First-principles data

* Ag₄Au₃ [Immm, #71]: DFT (r2SCAN) imaginary dielectric function ε_2 (interband only) at 0.5 eV 52, imaginary dielectric function ε_2 (interband only) at 0.75 eV 29, imaginary dielectric function ε_2 (interband only) at 1 eV 12, imaginary dielectric function ε_2 (interband only) at 1.25 eV 6.1, imaginary dielectric function ε_2 (interband only) at 1.5 eV 3.6, imaginary dielectric function ε_2 (interband only) at 2 eV 1.4
* Ca₅ScAg₆ [Cmmm, #65]: DFT (r2SCAN) imaginary dielectric function ε_2 (interband only) at 3 eV 3.4, imaginary dielectric function ε_2 (interband only) at 5 eV 3.2